DFT results

## Si2GeO6 in C2
PW91 results
remark: doubtful: it includes the strain energy of another functional's geometry
excess enthalpy over a mechanical mixture of P3121 SiO2 and P3121 GeO2: 12.57 meV/atom